First-principles data

Crystal & Space group & Case & Theory & Remark & Result \\
\hline
HfZrO4 & Pc & gallium–hydrogen complex (Ga(Hf)–H(i)), polar orthorhombic phase, Hf and Zr in alternate (001) planes, charge +1, spin 1/2, about C1 symmetry, nucleus: Zr with 7 O at 2.04 to 2.28 Å, 2.14 Å from the atom with the most spin & DD-PBE0 on HSE06 geometries & a lower, rearranged state exists; the sign means little, as η is near 1 & quadrupole coupling eQVzz/h of ⁹¹Zr 14.4 MHz \\
ZrSiO4 & I41/amd & Al on Si's site next to a vacancy of O, charge +2, spin 1/2, about C1 symmetry, nucleus: Zr with 8 O at 2.10 to 2.28 Å, 2.24 Å from the atom with the most spin & PBEsol on HSE06 geometries & - & quadrupole coupling eQVzz/h of ⁹¹Zr 9.03 MHz; net spin on the atom (in its Voronoi cell) -0.013 electrons \\
baddeleyite (ZrO2) & - & hafnium–tantalum complex (Hf(Zr)–Ta(Zr)), charge 0, spin 1/2, about C1 symmetry, nucleus: Zr with 7 O at 2.05 to 2.29 Å, 3.44 Å from the atom with the most spin & DD-PBE0 on HSE06 geometries & not checked against measurements & quadrupole coupling eQVzz/h of ⁹¹Zr -22.4 MHz \\